We ran PBEsol on monoclinic CdCu2GeSeTe3 (No. 8) and found that its E_f is -0.2 eV per atom.
We ran HSE06 on orthorhombic Ag5Au6Ge (No. 71) (remark: doubtful: it includes the strain energy of another functional's geometry) and found that its E_f is 0.0 eV per atom.
When monoclinic CrWV3 (No. 12) is calculated with HSE06 (remark: doubtful: it includes the strain energy of another functional's geometry), the E_f is 0.2 eV per atom.
We ran MACE-MPA-0 (machine-learned potential) on La2BiTe (R-3m) and found that its E_f is -1.4 eV per atom.
When tetragonal AgIr2Mg3 (No. 123) is calculated with PBEsol, the E_f is -0.2 eV per atom.
When orthorhombic Pt2TaHfSi2 (No. 31) is calculated with r2SCAN+SOC, the E_f is -0.9 eV per atom.
When BeZn3Se4 (P-43m) is calculated with r2SCAN, the E_f is -0.9 eV per atom.
We ran MACE-MPA-0 (machine-learned potential) on Hf8Al (I4/mmm) and found that its E_f is -0.1 eV per atom.
When monoclinic Ge2SnF8 (No. 12) is calculated with vdW-DF3-opt2 (remark: doubtful: it includes the strain energy of another functional's geometry), the E_f is -2.3 eV per atom.
We ran PBEsol on LaY3Cu4S4Te4 (P1) and found that its E_f is -1.2 eV per atom.
We ran HSE06 on monoclinic K2RbFrCl4 (No. 10) and found that its E_f is -2.0 eV per atom.
We ran HSE06 on Ru4RhPt3 (P4mm) (remark: doubtful: it includes the strain energy of another functional's geometry) and found that its E_f is 0.0 eV per atom.
When rhombohedral Zn3HgSe2Te2 (No. 160) is calculated with r2SCAN, the E_f is -0.5 eV per atom.
When Nb2Co3Al (P63/mmc) is calculated with BEEF-vdW, the E_f is -0.3 eV per atom.
When tetragonal Ga4NiTi5 (No. 123) is calculated with r2SCAN+rVV10, the E_f is -0.5 eV per atom.
We ran r2SCAN+D3(BJ)-ATM on monoclinic MoMgO4 (No. 15) and found that its E_f is -2.5 eV per atom. In experiments on MoMgO4 (C2/m), the formation enthalpy is -1401.2 kJ/mol (298 K).
We ran PBEsol on monoclinic Zn3Cd3S2Te3Se (No. 6) and found that its E_f is -0.5 eV per atom.
When a two-dimensional crystal of monoclinic PtHf2Se3Te3 (No. 8) (1-layer) is calculated with LDA (remark: doubtful: it includes the strain energy of another functional's geometry), the E_f is -0.7 eV per atom.
When rhombohedral PdSrF6 (No. 166) is calculated with HSE06, the E_f is -2.4 eV per atom.
When monoclinic MoWZrS6 (No. 8) is calculated with rVV10, the E_f is -1.1 eV per atom.
When hexagonal Al3RuTa2 (No. 194) is calculated with r2SCAN, the E_f is -0.5 eV per atom.
When tetragonal MnUBa2S2O4 (No. 139) is calculated with PBEsol, the E_f is -2.3 eV per atom.
We ran SCAN on orthorhombic Al4Rh2Ir (No. 65) (remark: doubtful: it includes the strain energy of another functional's geometry) and found that its E_f is -1.1 eV per atom.
When half-Heusler CuMgSb (No. 216) is calculated with r2SCAN, the E_f is -0.3 eV per atom.